DFT results

We ran rev-vdW-DF2 on Hf(NH)F3 adsorbed on the Hf/N-terminated HfN(100) surface and found that its shortest bond from adsorbate Hf to surface N is 2.04 Å, its shortest bond from adsorbate Hf to surface Hf is 3.06 Å, its shortest bond from adsorbate F to surface Hf is 2.19 Å, its shortest bond from adsorbate N to surface Hf is 2.19 Å, its longest Hf-F bond length within the adsorbate is 2.17 Å and its Hf-N bond length within the adsorbate is 1.96 Å.